We ran r2SCAN+rVV10 on a slab model of the orthorhombic Pca21 HfO2 (001) surface (free-standing, 12 cation layers) (polar axis along c, clean surfaces, labeled by the as-cut polarization) (remark: not checked against measurements; the film left that phase as it relaxed, and what it became depends on the search; the phase may yet survive in DFT; a lower form may have been missed) and found that its interlayer spacing between cation layers 1 and 2 (numbered from the positively polarized surface) is 2.656 Å, its interlayer spacing between cation layers 2 and 3 (numbered from the positively polarized surface) is 2.638 Å, its interlayer spacing between cation layers 3 and 4 (numbered from the positively polarized surface) is 2.620 Å, its interlayer spacing between cation layers 4 and 5 (numbered from the positively polarized surface) is 2.625 Å, its interlayer spacing between cation layers 5 and 6 (numbered from the positively polarized surface) is 2.612 Å and its interlayer spacing between cation layers 6 and 7 (numbered from the positively polarized surface) is 2.602 Å.

When a slab model of the orthorhombic Pca21 Hf0.5Zr0.5O2 (011) surface (free-standing, 8 cation layers) (P ∥ c, alternating Hf/Zr planes, 1×2 cell, 1 OH⁻ (+ face) and 1 H⁺ (− face) adsorbed per 75 Å²) is calculated with r2SCAN+rVV10 (remark: not checked against measurements), the interlayer spacing between cation layers 1 and 2 (numbered from the positively polarized surface) is 1.301 Å, the interlayer spacing between cation layers 2 and 3 (numbered from the positively polarized surface) is 2.118 Å, the interlayer spacing between cation layers 3 and 4 (numbered from the positively polarized surface) is 1.646 Å, the interlayer spacing between cation layers 4 and 5 (numbered from the positively polarized surface) is 1.890 Å, the interlayer spacing between cation layers 5 and 6 (numbered from the positively polarized surface) is 1.720 Å and the interlayer spacing between cation layers 6 and 7 (numbered from the positively polarized surface) is 1.961 Å.

When a free-standing (011) film of 6 cation layers cut from monoclinic (P21/c) ZrO2 (bare) is calculated with r2SCAN+rVV10 (remark: not checked against measurements), the interlayer spacing between cation layers 1 and 2 (numbered from the surface, averaged over both faces) is 1.273 Å, the interlayer spacing between cation layers 2 and 3 (numbered from the surface, averaged over both faces) is 2.295 Å and the interlayer spacing between cation layers 3 and 4 (numbered from the surface, averaged over both faces) is 1.460 Å.